First-principles data

Q: What does HSE06 give for a two-dimensional crystal of ZrSnSe2Te2 (remark: doubtful: this k-mesh is coarse for a metal)?
A: The work function φ is 5.76 eV.

Q: What does RPBE+SOC give for a sheet of TaPtS4 (+3% biaxial strain in its plane)?
A: The work function φ is 5.24 eV.

Q: What does WC give for a two-dimensional crystal of MoTe2?
A: The work function φ is 4.58 eV.

Task: estimate the PBE result for a two-dimensional crystal of In2SnSe4 (remark: doubtful).
Answer: work function φ 5.07 eV

Q: What does PBEsol give for a two-dimensional crystal of Hf2Te2P (same cell size and shape as Ti2Te2P)?
A: The work function φ is 4.74 eV.

Task: estimate the PBE+SOC result for a two-dimensional crystal of GeBi2S2Te2 (remark: doubtful).
Answer: work function φ 5.36 eV

Q: What does PBEsol give for a two-dimensional crystal of TaTeSe (in-plane uniaxial ε = +0.8%, ⊥ shortest lattice translation)?
A: The work function φ is 5.01 eV.

Q: What does PBE give for a two-dimensional crystal of In2Te3 (same cell size and shape as Sb2Te3)?
A: The work function φ is 5.44 eV.